| compound | symmetry | functional | remark | computed E_gap [eV] | observed |
|---|---|---|---|---|---|
| Gd2ZrO5 | C2/c, monoclinic | r²SCAN | - | 3.59 | - |
| Bi5Ru2O12 | C2/m, monoclinic | HSE06 | - | 1.58 | - |
| Ag2NiF4 | Pbam, orthorhombic | HSE06 | - | 2.69 | - |
| Ho2O2Se | P-3m1 | HSE06 | 4f levels left out | 3.17 | - |
| Cd2Si2AsP3 | C2, monoclinic | DD-RSH-CAM with spin-orbit coupling | - | 1.92 | - |
| K24Ag7FeF48 | P-1, triclinic | HSE06 | - | 2.75 | - |
| SiTe | C2/m | HSE06 | - | 0.00 | SiTe (amorphous): optical gap = 1.24 eV (mobility edge to mobility edge transition, pump-probe reflectivity) |
| Ba2Ag2Se3 | C2/m | an optimally tuned hybrid with spin-orbit coupling | - | 2.54 | - |
| 1T-TiS2 | P-3m1 | HSE06 | - | 0.62 | band gap = 0.17 eV (1T) |
| Ag16Mg7Ga8GeF56 | C2/m, monoclinic | HSE06 | - | 3.05 | - |
| Zr7O11N2 | P1, triclinic | HSE06 | - | 4.55 | - |
| LiAlGeSe4 | I-4 | HSE06 | - | 2.78 | - |